Calculated properties

1. PbGe (space group F-43m), phosphorus substitutional on germanium (P_Ge), 1 in 16: PBE D(E) averaged from about 0.4 eV below to about 0.4 eV above E_F 0.187 states/eV per atom